When a Ge-on-Si substitution (next to 4 Si and 4 Zr) in C49 zirconium disilicide (Ge doping level: 12.5%) is calculated with PBEsol (remark: doubtful: the k-mesh, or the interpolation on it, may be too coarse), the DOS near EF (about ±0.4 eV) is 0.262 states/eV per atom.